DFT results

(20-21)[1-210] symmetric tilt grain boundary of hcp Ti
functional: r2SCAN + Landauer transport
remark: this method missed its lab check; the boundary changed form in its last relaxation
areal resistance: 1.65 fΩ m²
average electron reflection coefficient: 49.8 %
Landauer–Büttiker conductance per unit area: 0.3017 ×10¹⁵ S/m²